Simulation summary

Calculations on BaZnSi (barium zinc silicide) (P-6m2) with r²SCAN (remark: metallic, and in good metals electrons carry most of the heat) yield an average sound velocity vm of 2.96 km s⁻¹, a fastest elastic wave speed in any crystal direction of 4.73 km s⁻¹, a min. single-crystal sound speed (all directions) of 2.42 km s⁻¹, a polycrystalline acoustic impedance of 21.2 MRayl and a Cahill–Watson–Pohl κL,min at T = 300 K of 0.58 W/(m K).
With r²SCAN, we obtain for AgBiCu15Ga8Al7Te32 (P-4) an average sound velocity vm of 2.26 km s⁻¹, a fastest elastic wave speed in any crystal direction of 4.06 km s⁻¹, a min. single-crystal sound speed (all directions) of 1.69 km s⁻¹, a polycrystalline acoustic impedance of 21.9 MRayl and a Cahill–Watson–Pohl κL,min at T = 300 K of 0.46 W/(m K).
Calculations on Li3Hf9Ni3Pd5PtAl3Sn6 (Cm) with r²SCAN yield an average sound velocity vm of 2.99 km s⁻¹, a fastest elastic wave speed in any crystal direction of 4.96 km s⁻¹, a min. single-crystal sound speed (all directions) of 2.36 km s⁻¹, a polycrystalline acoustic impedance of 48.4 MRayl and a Cahill–Watson–Pohl κL,min at T = 300 K of 0.75 W/(m K).